{"formula": "polar orthorhombic (Pca21) ZrO2 with In on 6.25% of the cation sites and compensating vacancies on 1.56% of the O sites", "case": "film orientation (111), biaxial strain +2%, one Zr30In2O63 SQS, switching path: uniform, via Pbcm, oxygen through the cation planes", "xc": "r2SCAN meta-GGA", "remark": "not checked against measurements", "switching barrier [meV per formula unit]": 176.6, "energy of the reversed state relative to the start, with the dopants left in place [meV per formula unit]": 12.7, "spontaneous polarization (half the charge switched along c) [μC/cm²]": 73.0}
{"formula": "a-In-Ga-O (cation ratio In:Ga = 1:5)", "case": "O atom (bonded to 3 Ga; 3.66 Å from the defect) at interstitial H (charge -1; as H on metal; nearest metals Ga at 1.6 Å, In at 2.1 Å, Ga at 3.0 Å, Ga at 3.0 Å and Ga at 3.3 Å)", "xc": "r2SCAN meta-GGA", "remark": "such values missed their lab check; a learned potential made the glass; usually not the lowest form at this charge; the sign means little, as η is near 1", "quadrupole coupling C_Q of ¹⁷O [MHz]": 2.64, "field-gradient asymmetry η": 0.91}